Simulation summary

1. tetragonal ScTiCoZn [P4mm]: DFT (r2SCAN) density of states within about 0.2 eV of the Fermi level 0.610 states/eV per atom, mean Fermi velocity 2.952 10⁵ m/s, spin polarisation near the Fermi level 5.20 %, largest spin moment on one atom 1.408 μB
2. tetragonal Hf₂TiRu [P4/mmm], +0.75% isotropic strain within the (001) plane: rVV10 density of states within about 0.2 eV of the Fermi level 1.346 states/eV per atom, mean Fermi velocity 2.827 10⁵ m/s
3. tetragonal Co₅Ga₄Al [P4/mmm]: DFT (PBEsol) (remark: doubtful: the average over energy may be far from the value at the Fermi level itself, and can even change the other way) density of states within about 0.2 eV of the Fermi level 0.625 states/eV per atom
4. orthorhombic Nb₂VNi [Ama2], under uniaxial strain of -0.8% in the [010] direction: r2SCAN+SOC density of states within about 0.2 eV of the Fermi level 1.278 states/eV per atom
5. orthorhombic IrCo₂Cu₂Al [Imm2], at 6 GPa: v2-sregTM density of states within about 0.2 eV of the Fermi level 0.782 states/eV per atom, spin polarisation near the Fermi level -33.83 %, largest spin moment on one atom 1.458 μB
6. monoclinic FeIr₄Ni₂Pd [Pm]: DFT (PBEsol) density of states within about 0.2 eV of the Fermi level 1.368 states/eV per atom, spin polarisation near the Fermi level -3.66 %, largest spin moment on one atom 2.393 μB
7. Nb2Mn [I4/mmm]: HSEsol+SOC density of states within about 0.2 eV of the Fermi level 0.360 states/eV per atom, mean Fermi velocity 6.921 10⁵ m/s
8. tetragonal RhAl₂Cu₂ [P4/m], -1% isotropic strain within the (001) plane: DFT (PBEsol) density of states within about 0.2 eV of the Fermi level 0.417 states/eV per atom
9. tetragonal NbCoSe₂ [P4̄m2], +1.2% isotropic strain within the (001) plane: DFT-LDA density of states within about 0.2 eV of the Fermi level 0.805 states/eV per atom, mean Fermi velocity 1.593 10⁵ m/s, spin polarisation near the Fermi level 2.34 %, largest spin moment on one atom 0.165 μB, energy relative to the unstrained cell 2.867 meV/atom, mean in-plane stress, positive in tension 1.935 GPa
10. C54 TiGe₂ [Fddd], under uniaxial strain of +3% in the [010] direction: DFT (r2SCAN) density of states within about 0.2 eV of the Fermi level 0.347 states/eV per atom, energy relative to the unstrained cell 9.001 meV/atom, uniaxial stress, positive in tension 6.056 GPa
11. tetragonal Mg₄LaIn₃ [P4/mmm]: hybrid DFT (HSE06) density of states within about 0.2 eV of the Fermi level 0.337 states/eV per atom, shear modulus (Hill average) 26.37 GPa, Young's modulus (Hill average) 66.28 GPa, elastic constant C11 78.05 GPa, elastic constant C12 27.87 GPa, elastic constant C13 30.11 GPa
12. tetragonal VCu₂Ge [I4/mmm]: OFR2 density of states within about 0.2 eV of the Fermi level 0.836 states/eV per atom, mean Fermi velocity 3.418 10⁵ m/s
13. tetragonal SrLi₄Ge₃ [P4/mmm], at the lattice parameters of SrMg₄Ge₃: DFT-LDA density of states within about 0.2 eV of the Fermi level 0.500 states/eV per atom
14. orthorhombic FePd₃Au [Cmcm]: DFT (r2SCAN) density of states within about 0.2 eV of the Fermi level 0.484 states/eV per atom, spin polarisation near the Fermi level -46.50 %, largest spin moment on one atom 3.571 μB
15. rhombohedral TiInBr₆ [R3̄]: hybrid DFT (HSE06) density of states within about 0.2 eV of the Fermi level 0.249 states/eV per atom
16. IrCo5 [P-62m]: DFT-LDA density of states within about 0.2 eV of the Fermi level 1.456 states/eV per atom, spin polarisation near the Fermi level 14.84 %, largest spin moment on one atom 1.451 μB, magnetocrystalline anisotropy (positive for an easy axis) -0.053 meV/atom, magnetocrystalline anisotropy per volume (positive for an easy axis) -0.791 MJ/m³, orbital moment of the most magnetic element 0.074 μB
17. monoclinic Y₂WMoSn₂C [Cm]: DFT-LDA density of states within about 0.2 eV of the Fermi level 0.369 states/eV per atom
18. hexagonal Zr₄PbC₂Se [P6̄m2]: r2SCAN+rVV10 density of states within about 0.2 eV of the Fermi level 0.335 states/eV per atom
19. rhombohedral Co₄NiPd₃ [R3̄m]: DFT (r2SCAN) density of states within about 0.2 eV of the Fermi level 0.982 states/eV per atom, spin polarisation near the Fermi level -74.34 %, largest spin moment on one atom 2.037 μB
20. trigonal Nb₃WAl₂B₂ [P3m1]: hybrid DFT (HSE06) density of states within about 0.2 eV of the Fermi level 0.316 states/eV per atom
21. cubic PdAgZnIn [F4̄3m]: mBEEF density of states within about 0.2 eV of the Fermi level 0.267 states/eV per atom, mean Fermi velocity 13.06 10⁵ m/s
22. tetragonal Ti₂RuSi₂ [P4/mbm], under uniaxial strain of -2.4% in the [100] direction, other dimensions fixed: revTPSS density of states within about 0.2 eV of the Fermi level 0.563 states/eV per atom
23. rhombohedral Ta₇V [R3̄m]: MS-B86bl density of states within about 0.2 eV of the Fermi level 1.364 states/eV per atom
24. CuPd5Cd2 [I4/mmm], on the lattice of AgPd5Cd2: DFT (r2SCAN) density of states within about 0.2 eV of the Fermi level 0.595 states/eV per atom
25. tetragonal CSi₇ [P4̄m2], under uniaxial strain of +3% in the [110] direction, other dimensions fixed: DFT (PBEsol) density of states within about 0.2 eV of the Fermi level 0.054 states/eV per atom, energy relative to the unstrained cell 8.380 meV/atom, uniaxial stress, positive in tension 5.170 GPa
26. trigonal PbGeSi [P3̄m1], -1.2% isotropic strain within the (0001) plane: hybrid DFT (HSE06) density of states within about 0.2 eV of the Fermi level 0.298 states/eV per atom, mean in-plane stress, positive in tension -0.815 GPa
27. hexagonal LaCuGa [P6₃/mmc]: DFT (r2SCAN) (remark: doubtful: it relaxed to a cell whose proportions differ from the given one's by over 8%) density of states within about 0.2 eV of the Fermi level 1.060 states/eV per atom, shear modulus (Hill average) 16.77 GPa, Young's modulus (Hill average) 46.54 GPa, elastic constant C11 108.9 GPa, elastic constant C12 62.10 GPa, elastic constant C13 59.70 GPa
28. Ag5Cu3 [P2/m], +1.6% biaxial strain in the (001) plane: DFT (PBEsol) density of states within about 0.2 eV of the Fermi level 0.311 states/eV per atom, energy relative to the unstrained cell 3.348 meV/atom, mean in-plane stress, positive in tension 1.927 GPa
29. trigonal Nb₅Mo₄ [P3̄m1]: AM05 density of states within about 0.2 eV of the Fermi level 0.603 states/eV per atom
30. CuAl2-type Cr₂B, at 1.5 GPa: r2SCAN-L density of states within about 0.2 eV of the Fermi level 0.827 states/eV per atom
31. orthorhombic WRuCoSi₃ [Pmm2]: vdW-DF-cx density of states within about 0.2 eV of the Fermi level 0.438 states/eV per atom
32. rhombohedral TaAl₅ [R32]: TM density of states within about 0.2 eV of the Fermi level 0.219 states/eV per atom